{"formula": "Cs2RbPb2Cl7", "sg": "I4/mmm", "xc": "r2SCAN+rVV10", "mean Bader basin volume (Cs) [Å³]": 41.4, "mean Bader basin volume (Rb) [Å³]": 33.6, "mean Bader basin volume (Pb) [Å³]": 22.6, "mean Bader basin volume (Cl) [Å³]": 37.0}